Co/Si-terminated CoSi2(110) with one Co atom 3.8 Å below the surface replaced by Nb by r²SCAN+rVV10 on rescaled rev-vdW-DF2 geometries (remark: the same calculation in rev-vdW-DF2 missed its lab check on pure metals; metastable, as the impurity lies lower away from the site) => energy to replace one cobalt atom with niobium, using solid niobium and ferromagnetic solid cobalt as reservoirs 2.25 eV
Sc in place of one Mo atom 4.6 Å below the Si-terminated hexagonal MoSi2(10-11) surface by BEEF-vdW on rescaled rev-vdW-DF2 geometries (remark: the same calculation in rev-vdW-DF2 missed its lab check on pure metals) => substitution energy E_sub (Sc on the Mo site, elemental solid reference states) 0.58 eV
stepped Mo(321) with one Mo atom at a depth of 4.0 Å replaced by Sc by BEEF-vdW on rescaled rev-vdW-DF2 geometries (remark: the same calculation in rev-vdW-DF2 missed its lab check on pure metals) => substitution energy E_sub (Sc on the Mo site, elemental solid reference states) -0.14 eV
Mn in place of one Ru atom in the top plane of the stepped Ru(10-15) surface by BEEF-vdW on rescaled rev-vdW-DF2 geometries (remark: the same calculation in rev-vdW-DF2 missed its lab check on pure metals) => ΔE_subst with atomic Mn(g) as source and Ru(s) as sink -3.84 eV, segregation energy relative to the equivalent site 3.9 Å below the surface (negative if this site is favored) -0.50 eV
Si/Ti-terminated TiSi(210) with one Si atom 3.4 Å below the surface replaced by Pt, setting with a > c > b by r²SCAN+rVV10 on rescaled rev-vdW-DF2 geometries (remark: the same calculation in rev-vdW-DF2 missed its lab check on pure metals) => substitution energy E_sub (Pt on the Si site, elemental solid reference states) 0.35 eV, segregation energy relative to the equivalent site 5.0 Å below the surface (negative if this site is favored) -0.07 eV
Hf substituted for one N atom 4.3 Å below the TiN(100) surface, Hf shifts off the site during geometry optimization by RPBE on rescaled rev-vdW-DF2 geometries (remark: the same calculation in rev-vdW-DF2 missed its lab check on pure metals) => ΔE_sub for Hf replacing N, bulk Hf and gas-phase NH3 − 3/2 H2 references 10.42 eV
W in place of one Ti atom 1.3 Å below the Si-terminated C49-TiSi2(021) surface, axes a < c < b by r²SCAN+rVV10 on rescaled rev-vdW-DF2 geometries (remark: the same calculation in rev-vdW-DF2 missed its lab check on pure metals; the real surface would probably be partly covered by its own adatoms) => substitution energy E_sub (W on the Ti site, elemental solid reference states) 1.39 eV, segregation energy relative to the equivalent site 4.5 Å below the surface (negative if this site is favored) -0.22 eV
Sc-terminated ScSi(010) with one Si atom 2.1 Å below the surface replaced by Mg, lattice constants c < a < b by rev-vdW-DF2 (remark: this method missed its lab check on pure metals) => substitution energy E_sub (Mg on the Si site, elemental solid reference states) 2.23 eV, segregation energy relative to the equivalent site 5.4 Å below the surface (negative if this site is favored) -0.20 eV